Simulation summary

formula, symmetry, case, functional, remark, result, expt.
Cu₃AsSe₃S, R3m, P = 2 GPa, HSE12s, -, volume 20.3 Å³ per atom, -
TiPt₅P, P4/mmm, -, HISS, without LO-TO splitting, highest phonon wavenumber at q = 0 (without LO–TO splitting) 363 1/cm, -
BaCa₄Cd, P4/mmm, -3% (001) biaxial strain, AM05, doubtful, total energy per atom referenced to zero strain 5.911 meV per atom, -
Au3CuAg2, C2/m, +3% uniaxial strain along [010], EAM (force field), -, total energy per atom referenced to zero strain 2.395 meV per atom; σ_uniaxial (tensile > 0) 1.641 GPa, -
Ge11C, P3m1, -, DFT-HSE06, -, theoretical band gap 0.00 eV, -
Ti₄NiCu₃, P4mm, -, DFT-r2SCAN, -, N(E) within ~0.2 eV of EF 0.609 states/eV per atom, -
Ag4Al3, Immm, -2% biaxial strain in the (001) plane, vdW-DF-cx, -, N(E) within ~0.2 eV of EF 0.249 states/eV per atom, -
Zn2SiO4-III, Pnma, +3% shear strain between [001] and [010], DFT-PBEsol, without LO-TO splitting, highest phonon wavenumber at q = 0 (without LO–TO splitting) 998 1/cm, -
TiPt3S6Te2, P3m1, -, PET-OMat-S (machine-learned potential), doubtful: it includes the strain energy of another functional's geometry, ΔHf -0.18 eV atom⁻¹, -
L12 MnNi₃, Pm3̄m, under uniaxial strain of -1% in the [001] direction, DFT-HSE06, -, N(E) within ~0.2 eV of EF 0.306 states/eV per atom; spin polarization around the Fermi energy -22.17 %; max. atomic spin moment ms 3.943 μB; total energy per atom referenced to zero strain 0.277 meV per atom; σ_uniaxial (tensile > 0) -0.823 GPa, "unstrained MnNi3 (Pm-3m): ordered moment 3.18 μB (for Mn, ordered alloy, average Mn moment)"
Hf₅Mo, Cmmm, -, PET-MAD-S 1.6 (machine-learned potential), -, incompressibility 102 GPa, -
Ru₂Cu, R32, -, DFT-r2SCAN, -, ρ × λ parallel to the c axis 9.503 10⁻¹⁶ Ω m², -